DFT results

Cu2NbVO6 (R3)
functional: RPA@r2SCAN
formation energy: -1.90 eV per atom